Relaxed structures from a DFT study of interstitial C near the interface of SiO2 on the polar faces of 4H-SiC (model 3)

They can include metastable forms and reference structures, such as a clean host or a free molecule. Learned potentials proposed many of the starting structures, and made any amorphous part.

A periodic cell (C92H8O62Si119, charge +2), relaxed in r2SCAN:
281
Lattice="11.0972 0 0 -0.4268 11.089 0 -0.2774 0.1456 26.3739" pbc="T T T"
C 4.121 4.508 0.594
C 3.261 7.5 0.557
C 5.495 9.678 0.624
C 0.039 0.063 0.738
C 8.052 0.825 0.664
C 5.033 1.542 0.684
C 1.965 2.186 0.733
C 10.134 3.028 0.716
C 7.129 3.783 0.672
C 1.154 5.231 0.726
C 6.31 6.724 0.729
C 9.297 5.983 0.769
C 0.327 8.185 0.774
C 8.5 9.002 0.793
C 2.414 10.425 0.853
Si 3.718 2.766 1.228
Si 9.782 1.285 1.278
Si 6.743 2.051 1.299
Si 0.724 3.51 1.324
Si 8.847 4.259 1.305
Si 5.847 4.999 1.292
Si 2.86 5.737 1.255
Si 8.025 7.219 1.318
Si 5.014 7.955 1.252
Si 7.185 10.217 1.346
Si 4.188 10.913 1.282
Si -0.111 6.466 1.352
Si 2.015 8.662 1.374
Si 10.22 9.458 1.391
Si 1.611 0.556 1.622
C 9.735 1.288 3.196
C 6.728 2.034 3.188
C 3.723 2.771 3.154
C 0.75 3.506 3.215
C 8.856 4.248 3.201
C 5.857 4.994 3.18
C 2.884 5.743 3.163
C -0.098 6.468 3.236
C 8.015 7.227 3.207
C 5.006 7.958 3.159
C 7.16 10.178 3.217
C 4.171 10.901 3.188
C 2.038 8.673 3.253
C 10.173 9.434 3.267
C 1.612 0.553 3.407
Si 6.301 0.313 3.839
Si 8.438 2.522 3.828
Si 5.438 3.269 3.809
Si 2.459 4.01 3.819
Si 10.563 4.746 3.85
Si 7.575 5.487 3.823
Si 4.584 6.23 3.812
Si 6.72 8.443 3.825
Si 3.743 9.179 3.846
Si 3.343 1.059 3.879
Si 0.31 1.805 3.906
Si 1.606 6.95 3.864
Si 9.721 7.705 3.866
Si 0.762 9.895 3.939
Si 8.877 10.663 3.861
C 6.303 0.3 5.73
C 8.439 2.518 5.726
C 5.444 3.263 5.708
C 2.464 4.007 5.722
C 10.575 4.744 5.743
C 7.579 5.482 5.72
C 4.588 6.225 5.712
C 6.721 8.434 5.723
C 3.741 9.178 5.741
C 3.331 1.05 5.763
C 0.323 1.794 5.782
C 1.612 6.955 5.754
C 9.72 7.7 5.757
C 0.761 9.905 5.81
C 8.869 10.652 5.753
Si 6.726 2.026 6.343
Si 5.869 4.989 6.34
Si 1.614 0.557 6.403
Si 9.715 1.289 6.379
Si 3.746 2.777 6.363
Si 0.761 3.519 6.383
Si 8.866 4.248 6.35
Si 2.892 5.725 6.368
Si -0.093 6.468 6.383
Si 8.009 7.205 6.359
Si 5.017 7.94 6.362
Si 2.044 8.672 6.404
Si 10.145 9.418 6.407
Si 7.158 10.152 6.363
Si 4.175 10.897 6.376
C 6.721 2.021 8.225
C 3.734 2.775 8.245
C 8.872 4.251 8.232
C 5.863 4.989 8.227
C 8.014 7.206 8.244
C 1.606 0.556 8.294
C 9.717 1.282 8.254
C 0.763 3.516 8.27
C 2.884 5.727 8.258
C -0.09 6.478 8.273
C 5.011 7.935 8.251
C 2.037 8.677 8.291
C 10.145 9.422 8.297
C 7.157 10.141 8.251
C 4.163 10.893 8.257
Si 7.158 3.753 8.834
Si 10.992 0.057 8.934
Si 8.01 0.781 8.863
Si 5.006 1.534 8.871
Si 2.043 2.282 8.921
Si 10.149 3.003 8.877
Si 4.156 4.488 8.887
Si 1.184 5.239 8.914
Si 9.302 5.98 8.882
Si 6.311 6.712 8.868
Si 3.31 7.438 8.922
Si 0.333 8.195 8.947
Si 8.446 8.915 8.922
Si 5.447 9.655 8.884
Si 2.46 10.401 8.918
C 8.001 0.768 10.734
C 7.159 3.754 10.695
C 6.316 6.715 10.744
C 10.981 0.065 10.842
C 4.991 1.534 10.753
C 2.043 2.289 10.827
C 10.146 2.992 10.754
C 4.144 4.49 10.778
C 1.174 5.242 10.811
C 9.316 5.984 10.765
C 3.296 7.433 10.829
C 8.454 8.904 10.833
C 5.44 9.648 10.767
C 2.453 10.407 10.808
C 0.334 8.21 10.864
Si 6.717 2.024 11.291
Si 8.873 4.249 11.318
Si 5.87 4.988 11.314
Si 1.603 0.562 11.45
Si 9.661 1.295 11.438
Si 0.735 3.519 11.422
Si 8.018 7.161 11.446
Si 5.018 7.919 11.4
Si 7.148 10.138 11.397
Si 4.166 10.892 11.399
Si 3.757 2.782 11.477
Si 2.869 5.704 11.483
Si -0.091 6.481 11.474
Si 2.046 8.7 11.499
Si 10.145 9.439 11.527
C 6.716 1.995 13.098
C 8.905 4.252 13.135
C 5.858 4.985 13.127
C 1.607 0.589 13.327
C 0.708 3.517 13.296
C 5.026 7.876 13.269
C 7.139 10.106 13.266
C 4.19 10.88 13.276
C 9.612 1.297 13.359
C 2.865 5.673 13.434
C -0.064 6.485 13.388
C 8.029 7.108 13.369
C 2.08 8.722 13.426
C 3.794 2.78 13.45
C 10.155 9.46 13.484
Si 6.319 0.331 13.784
Si 3.36 1.023 13.931
Si 0.238 1.796 13.858
Si 8.277 2.659 13.877
Si 5.646 3.302 13.904
Si 10.509 4.758 13.902
Si 7.533 5.266 13.898
Si 4.63 6.136 13.88
Si 6.735 8.35 13.859
Si 1.651 6.998 14.039
Si 9.714 7.685 14.032
Si 3.852 9.16 13.976
Si 8.773 10.66 14.015
Si 2.387 3.915 14.055
Si 0.807 9.994 14.083
C 7.16 3.733 15.12
O 6.441 0.549 15.395
O 3.43 0.836 15.549
O 0.094 1.864 15.467
O 10.191 4.806 15.524
O 4.851 5.915 15.485
H 9.699 7.651 15.513
O 6.694 8.238 15.48
O 4.22 9.137 15.602
O 8.448 10.668 15.642
O 2.054 3.63 15.68
O 1.786 7.2 15.665
O 1.022 10.24 15.722
H 7.163 3.725 16.206
Si 1.023 2.639 16.539
Si 5.537 8.728 16.51
Si 7.098 11.09 16.468
Si 2.411 0.157 16.612
Si 10.505 4.866 17.113
Si 4.696 6.019 17.089
Si 1.858 6.748 17.219
O 1.717 1.438 17.348
O 6.286 9.937 17.288
O 7.895 1.192 17.468
O 0.018 3.425 17.527
O 3.156 5.844 17.485
O 0.565 5.887 17.471
O 5.191 7.511 17.512
O 5.49 4.833 17.821
O 2.737 10.516 17.824
O 9.315 5.45 18.043
O 1.826 7.858 18.388
Si 7.592 1.636 18.971
O 7.014 3.14 19.031
Si 5.708 4.071 19.232
Si 9.62 6.252 19.449
O 10.503 7.627 19.406
Si 2.57 10.502 19.438
O 6.539 0.627 19.701
O 4.448 3.155 19.674
Si 0.901 8.205 19.684
O 8.996 1.579 19.777
O 1.133 9.814 19.825
O 3.792 9.556 19.947
O 8.168 6.672 19.992
O 3.079 0.897 20.086
O 5.985 5.19 20.364
O 10.405 5.181 20.397
O 5.867 7.847 20.459
Si 3.856 2.132 20.796
Si 6.766 6.543 20.764
Si 4.767 8.879 21.035
O 1.383 7.578 21.114
Si 6.295 0.543 21.313
Si 9.06 1.669 21.38
O 5.059 1.508 21.692
O 2.908 2.954 21.812
O 9.36 3.179 21.821
Si 10.324 4.468 21.843
O 5.566 10.102 21.769
O 10.195 0.7 21.999
O 7.64 1.144 21.998
O 2.785 5.602 22.039
O 3.846 8.012 22.06
Si 2.468 7.175 22.23
O 7.105 6.437 22.351
O 0.663 4.088 22.461
Si 2.267 4.182 22.623
O 9.615 5.507 22.842
O 8.712 9.723 23.241
Si 8.235 6.048 23.422
Si 9.56 11.093 23.427
O 3.207 10.112 23.642
O 1.952 7.45 23.8
O -0.071 10.966 24.106
O 2.678 4.183 24.216
O 8.69 7.35 24.255
Si 8.052 8.792 24.38
C 3.788 9.409 24.403
O 9.178 0.904 24.499
O 6.423 8.668 24.487
O 7.328 2.546 24.645
O 5.255 4.044 24.618
O 7.646 5.087 24.554
O 6.113 11.221 24.629
O 4.085 6.385 24.745
Si 3.059 7.621 25.01
Si 3.91 4.786 25.092
Si 7.732 1.1 25.182
Si 6.759 3.925 25.194
Si 5.494 9.834 25.157
Si 0.823 0.382 25.554
O 1.398 1.948 25.701
O 8.507 9.474 25.77
O 1.755 10.54 25.821
H 4.763 1.673 25.958
H 9.894 3.189 25.991
H 0.821 5.359 26.001
H 6.062 6.855 26.008
H 0.047 8.342 26.049
H 9.057 6.142 26.054

A periodic cell (C92H8O62Si119, charge -1, net moment 1 μB), relaxed in r2SCAN:
281
Lattice="11.0972 0 0 -0.4268 11.089 0 -0.2774 0.1456 26.3739" pbc="T T T"
C 4.097 4.514 0.597
C 3.24 7.515 0.551
C 5.459 9.671 0.647
C 2.259 10.487 0.643
C 8.003 0.803 0.677
C 4.991 1.553 0.673
C 10.103 3.02 0.722
C 7.108 3.77 0.668
C 1.124 5.237 0.729
C 6.282 6.726 0.748
C 0.001 0.064 0.811
C 1.952 2.196 0.776
C 9.26 5.975 0.787
C 0.265 8.182 0.766
C 8.466 8.996 0.833
Si 2.835 5.765 1.249
Si 4.072 10.91 1.18
Si 9.74 1.275 1.287
Si 6.702 2.036 1.303
Si 3.695 2.776 1.252
Si 0.702 3.508 1.321
Si 8.821 4.249 1.319
Si 5.826 4.996 1.296
Si 7.996 7.215 1.347
Si 4.979 7.964 1.281
Si 1.966 8.733 1.262
Si -0.142 6.466 1.359
Si 10.182 9.459 1.434
Si 7.126 10.203 1.367
Si 1.591 0.566 1.663
C 4.122 10.906 3.136
C 9.702 1.291 3.204
C 6.699 2.036 3.188
C 3.704 2.782 3.169
C 0.726 3.511 3.216
C 8.83 4.247 3.209
C 5.836 4.995 3.183
C 2.86 5.75 3.158
C -0.125 6.473 3.238
C 7.988 7.227 3.226
C 4.98 7.958 3.175
C 2.006 8.698 3.187
C 7.132 10.176 3.232
C 10.144 9.433 3.297
C 1.595 0.558 3.434
Si 6.259 0.31 3.822
Si 8.412 2.521 3.838
Si 5.416 3.273 3.821
Si 2.435 4.02 3.824
Si 7.553 5.486 3.836
Si 4.56 6.232 3.82
Si 1.588 6.972 3.839
Si 6.694 8.445 3.842
Si 3.706 9.19 3.823
Si 3.327 1.064 3.884
Si 0.285 1.81 3.912
Si 10.544 4.748 3.856
Si 9.698 7.704 3.883
Si 0.744 9.895 3.94
Si 8.849 10.666 3.876
C 6.275 0.306 5.719
C 8.417 2.523 5.731
C 5.426 3.271 5.715
C 2.444 4.014 5.725
C 10.555 4.75 5.747
C 7.56 5.485 5.728
C 4.57 6.228 5.716
C 1.595 6.968 5.739
C 6.702 8.438 5.732
C 3.718 9.187 5.728
C 3.317 1.059 5.766
C 0.303 1.801 5.785
C 9.7 7.702 5.767
C 0.746 9.909 5.808
C 8.849 10.66 5.761
Si 6.704 2.033 6.349
Si 1.598 0.563 6.403
Si 9.696 1.297 6.388
Si 3.727 2.788 6.372
Si 0.741 3.526 6.39
Si 8.847 4.254 6.361
Si 5.85 4.996 6.352
Si 2.871 5.736 6.371
Si -0.109 6.476 6.386
Si 7.989 7.209 6.372
Si 4.994 7.949 6.364
Si 2.027 8.681 6.404
Si 10.128 9.424 6.409
Si 7.133 10.161 6.363
Si 4.154 10.903 6.378
C 6.709 2.029 8.228
C 3.724 2.784 8.249
C 8.86 4.257 8.236
C 5.853 4.994 8.232
C 8.003 7.212 8.249
C 7.142 10.153 8.242
C 1.598 0.562 8.291
C 9.707 1.292 8.257
C 0.75 3.523 8.274
C 2.874 5.733 8.261
C -0.098 6.482 8.274
C 4.999 7.942 8.25
C 2.027 8.682 8.29
C 10.139 9.429 8.289
C 4.152 10.898 8.256
Si 7.148 3.765 8.849
Si 10.981 0.067 8.931
Si 7.999 0.791 8.862
Si 4.993 1.543 8.874
Si 2.031 2.291 8.923
Si 10.133 3.017 8.891
Si 4.149 4.5 8.901
Si 1.173 5.248 8.92
Si 9.29 5.985 8.892
Si 6.297 6.718 8.878
Si 3.299 7.446 8.926
Si 0.321 8.203 8.946
Si 8.436 8.932 8.911
Si 5.436 9.664 8.884
Si 2.45 10.408 8.919
C 7.999 0.779 10.725
C 7.159 3.764 10.709
C 6.313 6.717 10.75
C -0.115 0.074 10.832
C 4.988 1.538 10.751
C 2.04 2.295 10.824
C 10.137 3.008 10.768
C 4.152 4.498 10.793
C 1.174 5.248 10.815
C 9.312 5.987 10.772
C 3.295 7.438 10.832
C 8.455 8.928 10.8
C 5.44 9.654 10.764
C 2.452 10.409 10.811
C 0.333 8.215 10.862
Si 6.719 2.028 11.286
Si 1.603 0.565 11.441
Si 9.664 1.3 11.433
Si 0.734 3.522 11.422
Si 8.865 4.26 11.369
Si 5.886 4.99 11.36
Si 8.024 7.185 11.434
Si 5.024 7.92 11.399
Si 7.157 10.149 11.381
Si 4.172 10.894 11.396
Si 3.758 2.785 11.476
Si 2.873 5.705 11.486
Si -0.094 6.483 11.473
Si 2.046 8.698 11.5
Si 10.144 9.446 11.51
C 6.715 1.995 13.081
C 8.898 4.261 13.194
C 5.874 4.982 13.176
C 1.61 0.589 13.323
C 9.62 1.298 13.343
C 0.715 3.522 13.299
C 8.041 7.168 13.293
C 5.033 7.886 13.269
C 7.144 10.127 13.25
C 4.194 10.883 13.278
C 3.789 2.779 13.437
C 2.868 5.678 13.439
C -0.062 6.494 13.388
C 2.085 8.719 13.441
C 10.165 9.468 13.472
Si 6.332 0.341 13.774
Si 0.237 1.797 13.839
Si 6.762 8.362 13.817
Si 3.365 1.03 13.908
Si 8.267 2.643 13.902
Si 5.663 3.281 13.932
Si 10.516 4.764 13.9
Si 4.645 6.136 13.871
Si 2.396 3.91 14.04
Si 1.651 6.987 14.043
Si 9.695 7.691 13.992
Si 3.865 9.16 13.972
Si 8.787 10.666 13.984
Si 7.546 5.288 14.059
Si 0.81 9.994 14.065
C 7.13 3.572 15.157
O 6.452 0.516 15.4
O 6.724 8.283 15.449
O 3.432 0.855 15.534
O 0.104 1.855 15.458
O 10.314 4.834 15.547
O 4.817 5.95 15.492
H 9.667 7.648 15.476
O 4.234 9.136 15.611
O 8.481 10.675 15.626
O 2.068 3.624 15.685
O 1.789 7.145 15.693
O 1.034 10.234 15.718
H 7.159 3.632 16.237
Si 1.03 2.631 16.522
Si 5.578 8.747 16.486
Si 7.137 11.091 16.452
Si 2.423 0.162 16.584
Si 10.576 4.872 17.128
Si 4.767 6.04 17.085
Si 1.922 6.725 17.247
O 1.718 1.426 17.345
O 6.327 9.944 17.294
O 7.978 1.158 17.496
O 0.029 3.402 17.54
O 5.269 7.529 17.511
O 0.666 5.83 17.591
O 3.243 5.864 17.556
O 5.607 4.861 17.797
O 2.783 10.537 17.795
O 9.382 5.491 18.045
O 1.886 7.87 18.398
Si 7.711 1.623 18.995
O 7.16 3.148 19.049
Si 5.849 4.093 19.193
Si 9.692 6.286 19.445
O 10.574 7.664 19.423
Si 2.657 10.539 19.404
O 4.58 3.178 19.624
O 6.622 0.655 19.727
Si 0.977 8.239 19.694
O 9.096 1.5 19.848
O 1.226 9.85 19.823
O 3.892 9.603 19.908
O 3.186 0.947 20.039
O 8.251 6.726 20.007
O 6.092 5.212 20.336
O 10.45 5.196 20.398
O 5.946 7.878 20.492
Si 3.96 2.186 20.747
Si 6.848 6.569 20.771
Si 4.83 8.921 21.029
O 1.423 7.637 21.147
Si 6.37 0.576 21.333
Si 9.165 1.618 21.459
O 5.143 1.569 21.682
O 3.009 3.036 21.744
O 9.452 3.155 21.824
Si 10.387 4.466 21.833
O 5.606 10.144 21.78
O 7.721 1.127 22.043
O 3.888 8.082 22.031
O 2.82 5.679 22.076
O 10.293 0.691 22.173
Si 2.52 7.262 22.271
O 0.74 4.089 22.414
O 7.176 6.414 22.355
Si 2.338 4.228 22.603
O 2.474 10.747 22.613
O 9.681 5.495 22.844
O 8.842 9.654 23.316
Si 8.287 5.997 23.44
C 3.137 0.266 23.531
Si 9.65 11.038 23.596
O 2.058 7.596 23.83
O 2.711 4.175 24.195
O 8.714 7.284 24.303
O 0.01 10.855 24.333
Si 8.098 8.744 24.432
O 7.718 4.955 24.505
O 6.486 8.624 24.505
O 9.133 0.826 24.565
O 7.229 2.444 24.65
O 5.265 4.066 24.612
O 6.019 11.106 24.65
O 4.104 6.381 24.742
O 3.989 9.102 24.66
Si 3.202 7.711 25.029
Si 3.918 4.798 25.106
Si 7.646 0.999 25.201
Si 6.758 3.868 25.193
Si 5.415 9.682 25.176
O 1.45 1.888 25.744
Si 0.994 0.277 25.78
O 8.538 9.436 25.815
H 4.715 1.727 25.947
H 9.853 3.176 25.997
H 0.79 5.38 26.004
H 6.042 6.862 26.028
H -0.077 8.334 26.043
H 9.016 6.136 26.073

A periodic cell (C92H8O62Si119), relaxed in r2SCAN:
281
Lattice="11.0972 0 0 -0.4268 11.089 0 -0.2774 0.1456 26.3739" pbc="T T T"
C 4.11 4.48 0.606
C 3.279 7.464 0.573
C 0.011 0.06 0.73
C 8.024 0.789 0.665
C 5.035 1.526 0.728
C 1.924 2.198 0.739
C 10.117 3.018 0.737
C 7.127 3.763 0.677
C 1.148 5.218 0.741
C 6.308 6.701 0.749
C 5.513 9.64 0.674
C 9.295 5.969 0.78
C 0.336 8.185 0.763
C 8.511 8.978 0.805
C 2.501 10.424 0.83
Si 3.704 2.743 1.23
Si 9.753 1.271 1.28
Si 6.737 2.03 1.319
Si 8.839 4.248 1.318
Si 5.84 4.976 1.298
Si 2.861 5.728 1.263
Si 8.024 7.202 1.33
Si 5.015 7.935 1.29
Si 2.041 8.668 1.323
Si 4.238 10.882 1.327
Si 0.71 3.505 1.352
Si -0.106 6.462 1.352
Si 10.221 9.448 1.388
Si 7.177 10.18 1.357
Si 1.622 0.529 1.575
C 9.726 1.279 3.2
C 6.732 2.024 3.206
C 3.713 2.758 3.16
C 0.739 3.505 3.236
C 8.851 4.243 3.213
C 5.853 4.979 3.188
C 2.881 5.729 3.173
C -0.099 6.466 3.237
C 8.014 7.217 3.218
C 5.009 7.939 3.189
C 2.044 8.676 3.222
C 7.169 10.163 3.233
C 4.194 10.892 3.225
C 10.177 9.428 3.267
C 1.617 0.542 3.374
Si 8.44 2.516 3.839
Si 5.433 3.254 3.815
Si 2.454 4.002 3.827
Si 7.571 5.477 3.832
Si 4.581 6.215 3.825
Si 6.722 8.432 3.841
Si 6.314 0.301 3.861
Si 3.345 1.045 3.878
Si 0.313 1.791 3.894
Si 10.56 4.744 3.858
Si 1.611 6.952 3.852
Si 9.723 7.699 3.867
Si 3.747 9.17 3.854
Si 0.769 9.888 3.924
Si 8.88 10.652 3.866
C 6.307 0.295 5.749
C 8.438 2.514 5.736
C 5.44 3.255 5.716
C 2.46 4.001 5.73
C 7.574 5.476 5.729
C 4.585 6.216 5.723
C 1.61 6.955 5.749
C 6.72 8.428 5.737
C 3.326 1.044 5.765
C 0.322 1.785 5.776
C 10.569 4.743 5.751
C 9.717 7.696 5.76
C 3.738 9.171 5.75
C 0.762 9.901 5.802
C 8.869 10.647 5.759
Si 5.863 4.984 6.346
Si 1.61 0.551 6.399
Si 9.713 1.284 6.38
Si 6.724 2.024 6.352
Si 3.738 2.773 6.366
Si 0.755 3.514 6.38
Si 8.861 4.246 6.357
Si 2.885 5.723 6.369
Si -0.097 6.468 6.382
Si 8.005 7.201 6.364
Si 5.012 7.935 6.367
Si 2.04 8.67 6.403
Si 10.144 9.415 6.405
Si 7.158 10.147 6.372
Si 4.171 10.893 6.379
C 6.718 2.019 8.234
C 3.73 2.771 8.248
C 8.868 4.248 8.238
C 5.859 4.985 8.233
C 8.011 7.202 8.249
C 1.602 0.552 8.293
C 9.714 1.279 8.256
C 0.758 3.512 8.27
C 2.879 5.724 8.262
C -0.093 6.475 8.275
C 5.007 7.932 8.257
C 2.032 8.674 8.294
C 10.143 9.418 8.297
C 7.156 10.138 8.258
C 4.16 10.89 8.261
Si 7.152 3.753 8.837
Si 10.986 0.056 8.929
Si 8.006 0.781 8.863
Si 5 1.536 8.872
Si 2.037 2.281 8.917
Si 10.143 3.003 8.875
Si 4.149 4.489 8.887
Si 1.177 5.239 8.911
Si 9.296 5.979 8.881
Si 6.305 6.711 8.868
Si 3.303 7.438 8.92
Si 0.326 8.195 8.944
Si 8.441 8.914 8.92
Si 5.442 9.656 8.884
Si 2.454 10.401 8.915
C 7.997 0.769 10.736
C 7.154 3.755 10.701
C 6.311 6.714 10.747
C 10.976 0.064 10.841
C 4.988 1.534 10.756
C 2.038 2.288 10.826
C 10.142 2.992 10.755
C 4.139 4.489 10.782
C 1.169 5.241 10.812
C 9.311 5.983 10.767
C 3.292 7.433 10.832
C 8.449 8.904 10.834
C 5.436 9.649 10.769
C 2.447 10.405 10.809
C 0.329 8.209 10.866
Si 6.715 2.021 11.286
Si 8.873 4.246 11.313
Si 5.867 4.985 11.311
Si 1.599 0.559 11.441
Si 9.66 1.292 11.428
Si 0.733 3.515 11.414
Si 8.017 7.158 11.439
Si 5.016 7.918 11.393
Si 7.148 10.137 11.389
Si 4.163 10.89 11.391
Si 3.753 2.779 11.469
Si 2.865 5.702 11.477
Si -0.093 6.478 11.466
Si 2.042 8.697 11.494
Si 10.142 9.437 11.518
C 6.708 2 13.097
C 8.897 4.257 13.136
C 5.848 4.989 13.128
C 1.598 0.591 13.324
C 0.701 3.521 13.295
C 5.019 7.884 13.268
C 7.131 10.112 13.264
C 4.179 10.885 13.273
C 9.605 1.302 13.355
C 2.856 5.68 13.439
C -0.071 6.49 13.388
C 8.019 7.113 13.368
C 2.071 8.725 13.43
C 3.784 2.784 13.452
C 10.144 9.463 13.482
Si 6.311 0.334 13.769
Si 0.231 1.798 13.845
Si 6.731 8.355 13.85
Si 3.352 1.026 13.921
Si 8.275 2.656 13.864
Si 5.639 3.303 13.895
Si 10.504 4.761 13.89
Si 7.528 5.268 13.887
Si 4.624 6.142 13.868
Si 2.38 3.918 14.046
Si 1.641 7 14.041
Si 9.707 7.686 14.021
Si 3.844 9.164 13.965
Si 8.767 10.666 14.003
Si 0.796 9.996 14.07
C 7.155 3.731 15.115
O 6.417 0.547 15.386
O 3.412 0.84 15.544
O 0.084 1.868 15.459
O 10.197 4.823 15.521
O 4.841 5.941 15.48
H 9.693 7.653 15.505
O 6.69 8.255 15.476
O 4.21 9.145 15.599
O 8.438 10.688 15.638
O 2.042 3.64 15.681
O 1.758 7.202 15.679
O 0.997 10.245 15.716
H 7.161 3.725 16.2
Si 1.006 2.648 16.527
Si 5.531 8.746 16.499
Si 7.083 11.105 16.451
Si 2.385 0.165 16.597
Si 10.497 4.877 17.108
Si 4.69 6.047 17.077
Si 1.845 6.756 17.234
O 1.697 1.446 17.342
O 6.282 9.952 17.285
O 7.859 1.22 17.451
O -0.005 3.427 17.52
O 0.567 5.875 17.504
O 3.156 5.866 17.491
O 5.187 7.535 17.512
O 5.489 4.863 17.808
O 2.701 10.516 17.812
O 9.303 5.476 18.029
O 1.813 7.845 18.429
Si 7.553 1.663 18.951
O 6.994 3.175 19.027
Si 5.686 4.104 19.219
Si 9.604 6.256 19.449
O 10.489 7.633 19.431
Si 2.554 10.519 19.426
O 4.422 3.18 19.634
O 6.49 0.666 19.678
Si 0.89 8.205 19.727
O 8.957 1.602 19.753
O 1.13 9.818 19.841
O 3.804 9.606 19.922
O 8.151 6.665 20.003
O 3.037 0.929 20.052
O 5.947 5.22 20.358
O 10.395 5.165 20.368
O 5.864 7.88 20.483
Si 3.809 2.17 20.759
Si 6.746 6.561 20.782
Si 4.753 8.922 21.036
O 1.338 7.607 21.179
Si 6.241 0.59 21.294
Si 9.013 1.676 21.358
O 4.997 1.543 21.665
O 2.867 3.019 21.751
O 9.387 3.162 21.817
Si 10.319 4.473 21.826
O 5.547 10.15 21.757
O 10.081 0.625 21.944
O 7.571 1.224 21.968
O 3.804 8.084 22.03
O 2.765 5.66 22.086
Si 2.456 7.239 22.293
O 7.078 6.427 22.364
O 0.652 4.126 22.463
Si 2.256 4.221 22.63
O 9.584 5.522 22.788
O 8.728 9.607 23.226
Si 8.21 6.008 23.43
Si 9.456 11.042 23.388
O 2.026 7.539 23.868
O -0.174 11.057 24.059
O 2.668 4.148 24.211
O 8.671 7.274 24.305
O 9.009 0.799 24.441
Si 8.065 8.738 24.421
O 7.662 4.964 24.503
O 6.468 8.637 24.544
O 5.232 3.999 24.627
O 7.209 2.447 24.657
O 4.099 6.314 24.741
O 4.019 8.976 24.657
O 5.947 11.113 24.661
Si 3.204 7.638 25.038
O 2.889 11.189 24.98
Si 3.894 4.743 25.109
Si 7.585 0.989 25.183
Si 6.733 3.86 25.2
Si 5.366 9.683 25.186
Si 0.694 0.514 25.506
O 1.202 2.11 25.695
O 8.574 9.432 25.783
C 1.999 10.932 25.783
H 4.765 1.62 26.006
H 9.88 3.192 26.014
H 0.819 5.342 26.016
H 6.05 6.846 26.028
H 0.028 8.33 26.038
H 9.048 6.124 26.065
